Q: What does vdW-DF2 give for substitutional Bi on the Pt site in alpha-Pt2Si (1 out of 32) (remark: doubtful: it includes the strain energy of another functional's geometry)?
A: The energy of substitution is 3.6 eV.

Task: estimate the r2SCAN result for substitutional Sr on the Ca site (4-fold site) in Ca5Ga3 (space group Fmmm, No. 69) (1 out of 20).
Answer: energy of substitution 0.2 eV

Task: estimate the PET-OMAD-S (machine-learned potential) result for substitutional N on the Se site (next to 1 Ga and 3 Ni) in Ni5GaSe8 (space group I-4m2, No. 119) (1 out of 16).
Answer: energy of substitution 1.8 eV

Task: estimate the PBEsol result for substitutional Bi on the Ca site in Sr3CaF8 (space group I4/mmm, No. 139) (1 out of 4).
Answer: energy of substitution 7.6 eV

Q: What does HSE06 give for substitutional Cd on the Zn site (next to 2 Ni and 7 Zn) in NiZn6 (space group Cmcm, No. 63) (1 out of 24)?
A: The energy of substitution is 0.1 eV.

Q: What does MACE-MPA-0 (machine-learned potential) give for substitutional Cl on the Se site in BaAg2SiSe2Te2 (space group Fmm2, No. 42) (1 out of 8)?
A: The energy of substitution is -0.4 eV.

Q: What does PET-OMat-S (machine-learned potential) give for Ru substituting for Co in B2 CoAl (space group Pm-3m) (1 in 16)?
A: The energy of substitution is -0.2 eV.

Task: estimate the PBEsol result for substitutional I on the Te site in Y2BiTe (space group R-3m, No. 166) (1 out of 7).
Answer: energy of substitution 1.0 eV